monoclinic YAl3N4 (Cm), Pd(Al), ordered compound, not a random alloy, Wyckoff site 2a, 4 × N at d_avg = 1.95 Å / DD-RSH-CAM / shortest Pd–N separation, defect charge +3: 1.83 angstrom / displacement of Pd from the lattice site in charge state +3: 0.66 angstrom / shortest Pd–N separation, defect charge +2: 1.94 angstrom / displacement of Pd from the lattice site in charge state +2: 0.84 angstrom / shortest Pd–N separation, defect charge 0: 1.96 angstrom / displacement of Pd from the lattice site in charge state 0: 0.18 angstrom